Within HSE06-D3(BJ)//r²SCAN+rVV10 with a ωB97M-V cluster correction, the reaction O-WF5* + HCOOH → O-WF4(O2CH)* + HF (co-reactant's ligand exchange; following O-H* + WF6 → O-WF5* + HF; the grafted W is bonded to one O of the surface) on α-cristobalite SiO2(101) surface with 4.9 single silanol groups/nm² (periodic cell with a 1.63 nm² cross section) (remark: not checked against measurements) is found to have an adsorption energy prior to reaction (negative values indicate binding) of -0.82 eV, a reaction energy from separated reactants to separated products of 0.38 eV, a pre-desorption reaction energy E_rxn (vs. separated reactants) of -0.14 eV and an energy of desorption of the volatile reaction product of 0.52 eV.